## HfSb (Cmcm), r2SCAN-relaxed structure, a < b < c
r2SCAN + Boltzmann transport with a constant mean free path results
remark: this method missed its lab check; the mean Hall coefficient's sign depends on the scattering that is assumed
ordinary weak-field Hall coefficient at 295 K (negative if electron-like) (field along a): 1.25 ×10⁻¹⁰ m³/C
ordinary weak-field Hall coefficient at 295 K (negative if electron-like) (field along b): 6.61 ×10⁻¹⁰ m³/C
ordinary weak-field Hall coefficient at 295 K (negative if electron-like) (field along c): 2.02 ×10⁻¹⁰ m³/C
ordinary weak-field Hall coefficient at 295 K (negative if electron-like) (averaged over directions): 3.29 ×10⁻¹⁰ m³/C

## a single Ir adatom on Ta(110) under 3% of biaxial tension
r2SCAN+rVV10 results
distance to the nearest Ta atom (at its lowest site): 2.46 Å
height above the clean surface's outermost atom (at its lowest site): 1.68 Å
Bader charge (at its lowest site): -1.25 e
magnitude of its Hirshfeld spin moment (at its lowest site): 0.00 μB

## fifth transition state in the aqueous cleavage of the Si-O bond of SiF3-OSi(NH2)3 (a cluster model of silicon oxynitride) by OH⁻, 3 further explicit waters, etchant at 1 mol/L, associative path; at this point: Si-O breaks
ωB97M-V/SMD//B3LYP-D4 results
Si-O Wiberg bond order (bond to the leaving group): 0.13
intrinsic atomic orbital charge on the central Si: 1.95 e
intrinsic atomic orbital charge on the leaving O: -1.02 e

## MgNiGe (Pnma), J ⟂ [010] within the (001) surface plane, single crystal, Fuchs-Sondheimer-type diffuse surfaces with p = 0
r2SCAN + a Boltzmann size-effect model results
remark: not checked against measurements; its bulk resistivity comes from a calculation that missed its lab check
square-wire resistivity at 295 K (5 nm wide): 80.1 μΩ cm
square-wire resistivity at 295 K (10 nm wide): 55.4 μΩ cm
square-wire resistivity at 295 K (20 nm wide): 42.8 μΩ cm

## 4H-silicon carbide (P63mc), defect pair of an O interstitial and Al on the Si site, 4H polytype, charge 0, spin 1/2, on the quasi-cubic site of Si, about Cs symmetry, nucleus: Al with 1 O at 1.86 Å and 4 C at 1.93 to 2.36 Å, part of the defect, 2.36 Å from the atom with the most spin
r2SCAN on HSE06 geometries results
quadrupole coupling eQVzz/h of ²⁷Al: 19.9 MHz
net spin on the atom (in its Voronoi cell): 0.013 electrons

## gaseous Zn(SMe), name: (methanethiolato)zinc
binary-encounter-Bethe (BEB) theory on Hartree-Fock orbitals with an ωB97M-V threshold results
remark: not checked against measurements
total electron-impact ionization cross section at 50 eV: 9.87 Å²
total electron-impact ionization cross section at 70 eV: 10.0 Å²
total electron-impact ionization cross section at 100 eV: 9.54 Å²
total electron-impact ionization cross section at 200 eV: 7.52 Å²
total electron-impact ionization cross section at 500 eV: 4.57 Å²
total electron-impact ionization cross section at 1000 eV: 2.85 Å²

## gaseous PtCl4, name: platinum tetrachloride
PBE0-D3(BJ)//ωB97X-D3(BJ) results
remark: not checked against measurements
vertical ionization energy: 10.55 eV
vertical electron affinity: 4.85 eV
adiabatic electron affinity: 4.96 eV
anion vertical detachment energy: 5.08 eV

## gas-phase dissociation 4-FC6H4NH2 → C6H4F (SMILES Fc1cc[c]cc1) + NH2, parent molecule: 4-fluoroaniline
r2SCAN-D4//ωB97X-D3(BJ) results
remark: not checked against measurements
bond dissociation energy at 0 K: 4.16 eV

## zinc-blende GeSi (F-43m), Ca on Ge's site
DFT (r2SCAN) results
Bader charge of the Ca atom (defect charge 0): 1.34 e
Bader charge of the Ca atom (defect charge -1): 1.33 e
Bader charge of the Ca atom (defect charge -2): 1.32 e

## conversion of adsorbed Al(C2H5)3 and adsorbed TaF5 into adsorbed Al(C2H5)3F and adsorbed TaF4 on Al-terminated Al3Ta(110)
rev-vdW-DF2 results
remark: this method puts whole depositions too far uphill
reaction energy (each species adsorbed separately): -0.20 eV

## Ni substituting for W at the Σ7 (321)[-111] symmetric tilt grain boundary in bcc W, Ni at one atom per 0.38 nm² of GB, loading along the GB normal at 0 K, no Poisson relaxation, 60-site bicrystal cell, narrowest dimension 5.5 Å, GB separation 13 Å, strain from clean bicrystal length L0, σ > 0 in tension
DFT (PBEsol) results
normal stress (at 0% strain): 7.0 GPa
normal stress (at 3% strain): 17.5 GPa
normal stress (at 6% strain): 25.8 GPa
normal stress (at 9% strain): 31.9 GPa
normal stress (at 9.75% strain): 33.0 GPa

## transition state for the gas-phase addition reaction CrO2Cl2 + NH3 → CrO(NH2)(OH)Cl2, on the singlet potential energy surface
ωB97X-D3(BJ) results
magnitude of the imaginary frequency: 1057 cm-1
total Hirshfeld charge on the first reactant's atoms: -0.11 e

## Al,Ce-codoped polar orthorhombic (Pca2_1) Hf0.5Zr0.5O2 with Al on 12.5% and Ce on 6.25% of the cation sites and compensating vacancies on 3.12% of the O sites, stress-free, one Hf13Zr13Al4Ce2O62 SQS, monodomain, 1 = long axis, 3 = polarization direction with fluorite as the nonpolar reference
r2SCAN+rVV10 results
remark: not checked against measurements; uncertain, as one strain is very soft
piezoelectric constant d33: -4.1 pm/V
piezoelectric constant d31: -1.5 pm/V
piezoelectric constant d32: -5.2 pm/V
piezoelectric constant d15: -1.0 pm/V
piezoelectric constant d24: 10.7 pm/V

## freestanding (001)-oriented Hf0.5Zr0.5O2 thin film 6 cation layers thick, cut from the ferroelectric orthorhombic Pca2_1 phase, polar c axis, alternating Hf/Zr planes, Cl⁻ and H⁺ added to the positive and negative faces respectively, 1 of each per 26 Å² surface cell
PBEsol on r2SCAN+rVV10 geometries results
remark: not checked against measurements
surface energy (mean of both faces, relative to the crystal and free HCl at 0 K): 1.11 J/m2
energy relative to the bulk monoclinic (P21/c) phase and free HCl at 0 K: 360.5 meV per cation
energy of the crystal that it was cut from relative to the bulk monoclinic (P21/c) phase: 55.8 meV per cation

## Au (Fm-3m), Ru on Au's site
DFT (PBEsol) results
remark: it's magnetic in only some functionals
local magnetic moment of the Ru defect atom along the cell's: 0.00 μB

## gas-phase dissociation IrCp(CO)(CNMe) → Ir(CO)(CNMe) + Cp, CNMe: methyl isocyanide
B2GP-PLYP-D3(BJ)//ωB97X-D3(BJ) results
remark: not checked against measurements
bond dissociation energy at 0 K: 4.10 eV

## h-boron nitride (P63/mmc), Pt interstitial
hybrid DFT (HSE06) results
remark: a lower state may be missing; spin-orbit coupling matters here, and is left out; less sure for a partly filled d or f shell; a charge may not be stable; the host's gap may be too narrow; this method missed its lab check
transition level above valence band (+2/+1): 0.23 eV
transition level below conduction band (+2/+1): 5.29 eV

## a-InGaZnO4, In atom (bonded to 4 O; 2.97 Å from the defect) at an O vacancy holding two H (charge +2; as one H on metal and a hydroxyl; the missing O was bonded to 3 In and 1 Zn; nearest metals Zn at 1.7 Å, In at 2.2 Å, In at 2.3 Å, In at 2.5 Å and Zn at 3.0 Å)
DFT (r2SCAN) results
remark: not checked against measurements; a learned potential made the glass; without the cell's charged background, about 0.2 eV higher per unit of positive charge; with the core hole its sign may differ
initial-state In 1s binding-energy shift (relative to its element's mean in the defect-free film): 0.65 eV
initial-state In 1s binding-energy shift (relative to the same atom without the defect): 0.15 eV

## gaseous Ti(NH2), name: amidotitanium
ωB97X-D3(BJ) results
zero-point energy: 0.636 eV

## amorphous Al2O3 with 7.2 OH/nm², reaction O-H* + Hf(NMe2)4 → O-Hf(NMe2)3* + HNMe2 (Hf(NMe2)4 = tetrakis(dimethylamido)hafnium) at a full inhibitor layer of (dimethylamino)trimethylsilane (bound by SiMe3(NMe2) + H* → SiC3H9* + C2H7N; 2.7 per nm²), in-plane cell area 1.11 nm²
r2SCAN+rVV10 results
remark: one patch of a glass that a learned potential made; the slab has a lower form
Bader charge of the reacting O atom at the transition state: -1.51 e
Bader charge of the reacting H atom at the transition state: 0.55 e
Bader charge of the reacting Hf atom at the transition state: 2.49 e
Bader charge of the reacting N atom at the transition state: -1.26 e

## amorphous SiO2 with one OH group per six Si atoms (Si36O75H6 model), reaction Si-O + H2 → Si-H + H-O of one molecule with one Si-O bond, for one 1.64 Å Si–O bond chosen for its low-energy transition state, attacked Si coordinated by 4 O, leaving O by 2 Si, Si–O–Si angle 120°
PBE0-D3(BJ) on r2SCAN+rVV10 geometries results
remark: not checked against measurements; the glass is a bond-switching model
energy of the molecule beside the bond before it reacts (relative to the free gas and the empty glass): -0.15 eV

## ditantalum nitride (P-3m1)
RPBE results
lattice constant a: 3.1148 Å
lattice constant c: 4.909 Å
measured: a = 3.048, c = 4.918 Å (Mo2C type, pseudohexagonal)

## gaseous Ta(NMe2)4, name: tetrakis(dimethylamido)tantalum
binary-encounter-Bethe (BEB) theory on Hartree-Fock orbitals with an ωB97M-V threshold results
remark: not checked against measurements; Hartree-Fock's electronic state may differ from DFT's
peak total electron-impact ionization cross section: 36.3 Å²
electron energy at the peak of the ionization cross section: 75 eV

## amorphous Si3N4 with 4.3 NH2 and 4.3 NH per nm², bis(acetylacetonato)dioxomolybdenum adsorbed, 2.33 nm² cell
r2SCAN+rVV10 results
remark: not checked against measurements; one patch of a glass that a learned potential made; the slab has a lower form
molecular adsorption energy (negative if bound): -1.21 eV

## CO2 adsorbate on Rh(211)
detailed balance with unit sticking on optB88-vdW//rev-vdW-DF2 results
remark: the same calculation in rev-vdW-DF2 missed its lab check on binding energies
log10 of the desorption rate constant in s⁻¹ (200 °C): 10.1
log10 of the desorption rate constant in s⁻¹ (300 °C): 11.2
log10 of the desorption rate constant in s⁻¹ (400 °C): 11.9

## aqueous-phase hydrolysis of the Ga-Sb linkage by water in the Ga(OH)2(H2O)-SbH2 cluster representing GaSb, hydrolysis in pure H₂O, 3 explicit waters in addition to the reactants
ωB97M-V/C-PCM//B3LYP-D4 results
remark: this method missed its lab check; includes the metal's uptake of water; the metal may hold too few waters
Gibbs energy of the reactant complex relative to the separated reactants (25 °C): -14.7 kJ/mol
Gibbs energy of the first transition state relative to the separated reactants (H transfer, 25 °C): 104.0 kJ/mol
Gibbs energy of the intermediate relative to the separated reactants (with the bond whole and no new group other than water on the metal, 25 °C): 68.6 kJ/mol
Gibbs energy of the second transition state relative to the separated reactants (Ga-O forms and Ga-Sb breaks, 25 °C): 70.2 kJ/mol
Gibbs energy of the product complex relative to the separated reactants (25 °C): 19.5 kJ/mol

## AlAs (F-43m), in shear on (111) along [1-10], other stresses relaxed
DFT (r2SCAN) results
distance between the Al-As neighbours that the load stretches most (at 0% shear strain): 2.457 Å
distance between the Al-As neighbours that the load stretches most (at 1.4% shear strain): 2.458 Å
distance between the Al-As neighbours that the load stretches most (at 3.5% shear strain): 2.458 Å
distance between the Al-As neighbours that the load stretches most (at 7% shear strain): 2.462 Å
distance between the Al-As neighbours that the load stretches most (at 10.5% shear strain): 2.467 Å
distance between the Al-As neighbours that the load stretches most (at 14% shear strain): 2.473 Å

## the intermediate in the aqueous oxidation of the Ge-Ge bond of Ge(GeH3)(OH)2-GeH3 (a cluster model of germanium) by HOCl, 3 further explicit waters, etchant at 1 mol/L, multistep oxidation; at this point: adduct
ωB97M-V/SMD//B3LYP-D4 results
Ge-Ge Wiberg bond order (bond to the leaving group): 0.93
intrinsic atomic orbital charge on the central Ge: 0.88 e
intrinsic atomic orbital charge on the leaving Ge: 0.30 e

## gaseous HfCpCl3, name: trichloro(cyclopentadienyl)hafnium
ωB97X-D3(BJ) results
shortest Hf-C distance (center to ligand): 2.471 Å
longest Hf-C distance (center to ligand): 2.482 Å
Hf-Cl distance (center to ligand): 2.349 Å
smallest Cl-Hf-Cl angle: 105 degrees
largest Cl-Hf-Cl angle: 106 degrees
smallest Cl-Hf-Cp angle: 113 degrees

## Al(CH3)2Cl adsorbed on Al/Ni-terminated NiAl(110) precovered with 8.5 CO per nm², 0.94 nm² cell
optB88-vdW//rev-vdW-DF2 results
remark: the same calculation in rev-vdW-DF2 missed its lab check on clean surfaces; it binds differently on the clean surface
change in adsorption energy from the clean surface (positive if weaker): 0.45 eV

## cubic perovskite STO, N on the O site
DD-RSH-CAM results
remark: this method missed its lab check
transition level above valence band (+3/+2): 1.67 eV
transition level below conduction band (+3/+2): 2.59 eV
transition level above valence band (+2/-1): 2.19 eV
transition level below conduction band (+2/-1): 2.08 eV

## gas-phase reaction WF5Cl → WF4Cl + F
ωB97M-V//PBE0-D3(BJ) results
bond dissociation enthalpy at 298 K: 437.1 kJ/mol
Gibbs energy of reaction at 298 K and 1 bar: 391 kJ/mol
Gibbs energy of reaction at 500 K and 1 bar: 359 kJ/mol
Gibbs energy of reaction at 700 K and 1 bar: 327 kJ/mol